DFT results

| Compound | Space group | System | Functional | Predicted Stokes shift ΔS for Eu²⁺ [eV] | Estimated FWHM of the Eu²⁺ emission band at 300 K [meV] |
|---|---|---|---|---|---|
| tetragonal SrAl<sub>2</sub>S<sub>4</sub> | I-4, #82 | - | an estimate of Eu²⁺'s light (r2SCAN+U ΔSCF and a learned potential's force constants) | 0.15 | 152 |
| monticellite (CaMgSiO<sub>4</sub>) | Pnma, #62 | site: Mg | an estimate of Eu²⁺'s light (r2SCAN+U ΔSCF and a learned potential's force constants) | 0.41 | 278 |
| tetragonal SrHBr | P4/nmm, #129 | - | an estimate of Eu²⁺'s light (r2SCAN+U ΔSCF and a learned potential's force constants) | 0.80 | 386 |
| KCaP | P4/nmm | - | an estimate of Eu²⁺'s light (r2SCAN+U ΔSCF and a learned potential's force constants) | 0.24 | 193 |
| Rb6Sr3P4S16 | I-4c2 | - | an estimate of Eu²⁺'s light (r2SCAN+U ΔSCF and a learned potential's force constants) | 0.52 | 280 |
| orthorhombic SrCaSiSe<sub>2</sub>S<sub>2</sub> | Pnma, #62 | - | an estimate of Eu²⁺'s light (r2SCAN+U ΔSCF and a learned potential's force constants) | 0.29 | 211 |
| Sr2PO3N | C2/m | - | an estimate of Eu²⁺'s light (r2SCAN+U ΔSCF and a learned potential's force constants) | 0.20 | 185 |
| KBr | Pm-3m | - | an estimate of Eu²⁺'s light (r2SCAN+U ΔSCF and a learned potential's force constants) | 0.15 | 150 |
| trigonal SrBr<sub>2</sub> | P-3m1, #164 | - | an estimate of Eu²⁺'s light (r2SCAN+U ΔSCF and a learned potential's force constants) | 0.13 | 137 |
| Sr3PO4N | Fmm2 | - | an estimate of Eu²⁺'s light (r2SCAN+U ΔSCF and a learned potential's force constants) | 0.31 | 229 |